When orthorhombic Al2ReMn3 (Amm2, no. 38) is calculated with DFT-HSE06 (remark: doubtful: it includes the strain energy of another functional's geometry), the energy of mixing from Mn2Al and Re2Al in the I4/mmm structure is 11.60 meV/atom.